{"formula": "half-Heusler LuNiSb", "sg": "F-43m", "case": "at 12 GPa", "xc": "HSE", "calculated smallest direct gap [eV]": 1.723}
{"formula": "K2LiSb", "sg": "F-43m, cubic", "xc": "DD-RSH-CAM", "calculated smallest direct gap [eV]": 1.693}
{"formula": "zinc-blende ZnSe", "sg": "F-43m", "case": "+2.25% uniaxial strain along [110], other dimensions held", "xc": "HSE", "calculated smallest direct gap [eV]": 2.269, "expt.": "unstrained ZnSe (F-43m): band gap = 2.69 eV (direct)"}
{"formula": "Al2CS", "sg": "I-42d, tetragonal", "xc": "rSCAN", "calculated smallest direct gap [eV]": 2.086}